Simulation summary

Task: estimate the MACE-MPA-0 (machine-learned potential) result for TaBiPb2O6 (P4/mmm).
Answer: formation energy -1.69 eV per atom